Compound & System & Theory & Result \\
\hline
vapor-phase ligand metathesis of RhF$_{6}$ with TiCl$_{4}$ giving RhClF$_{5}$ and TiCl$_{3}$F & - & ωB97X-D3(BJ) & distance between the Rh and F atoms of the reacting bond in the first reactant 1.81 Å; Rh-F Mayer BO (reacting bond, reactant 1) 0.90; Hirshfeld charge q_Rh in reactant 1 1.05 e; internuclear distance of the reacting Ti–Cl bond in the second reactant 2.16 Å; BO_Mayer(Ti–Cl) of the reacting bond in reactant 2 1.20; charge on the titanium centre in the second reactant by Hirshfeld partitioning 0.42 e \\
association complex formed by RhF$_{6}$ and SiCl$_{4}$ in the gas phase before they exchange ligands to yield RhClF$_{5}$ and SiCl$_{3}$F & quartet PES & ωB97X-D3(BJ) & scissile Rh–F bond distance 2.03 Å; Rh-F MBO (bond broken on reaction) 0.39; scissile Si–Cl bond distance 2.30 Å; Si-Cl MBO (bond broken on reaction) 0.70; d(Rh–Cl) for the bond formed by the reaction 3.75 Å; Rh-Cl Mayer bond order (bond formed by the reaction) 0.00 \\